Calculated properties

Crystal & Symmetry & System & Theory & Remark & E_surf [J m-2] \\
\hline
MnHgTe2 & R3m & (11-20) surface, 6.8 Å film & PET-OMat-S (machine-learned potential) & not the ground state & 0.21 \\
hexagonal GeO₂(0001) slab & - & d_slab = 7.5 Å & LDA & - & 1.01 \\
famatinite-type Cu₃SbSe₄(100) slab & - & d_slab = 14.1 Å & r2SCAN & doubtful: the cell's symmetry or starting geometry may have kept it from a lower structure & 0.80 \\
hexagonal Ni₃Sn(0001) slab & - & d_slab = 4.3 Å & PET-MAD-S 1.6 (machine-learned potential) & - & 1.57 \\
cubic H₆LiNaSi(110) slab & F4̄3m & d_slab = 7.5 Å & rSCAN & doubtful: it includes the strain energy of another functional's geometry & 0.41 \\
hexagonal zirconium tungsten carbide (ZrWC₂) & P6̄m2 & (112̄0) surface, d_slab = 9.1 Å & PBEsol & - & 2.73 \\
cubic scandium gold germanide (ScAuGe) & F4̄3m & (110) surface, d_slab = 6.7 Å & optB88-vdW & doubtful: it includes the strain energy of another functional's geometry & 1.61 \\
Pt2GeSi & Pmn21 & (100) surface, 5.4 Å film & SevenNet-0 (machine-learned potential) & - & 0.92 \\
trigonal hafnium titanium carbide (HfTi₂C₃) & P3̄m1 & (101̄0) surface, d_slab = 8.2 Å & MACE-MPA-0 (machine-learned potential) & - & 3.70 \\
TiNbC & P3m1 & (11-20) surface, 4.6 Å film & SevenNet-l3i5 (machine-learned potential) & - & 2.54 \\
chalcopyrite ZnSnP2 & I-42d & (110) surface, 7.9 Å film & PBE & doubtful: it includes the strain energy of another functional's geometry & 0.74 \\
Co2GeSi & P21 & (001) surface, 4.5 Å film & MACE-MPA-0 (machine-learned potential) & - & 1.66 \\